{"formula": "GeSi5VW2(110) surface", "sg": "I4mm, #107", "case": "9.0 Å film", "xc": "r²SCAN+SOC", "electronic DOS in a window of about ±0.2 eV centered on the Fermi energy [states/eV per atom]": 0.568}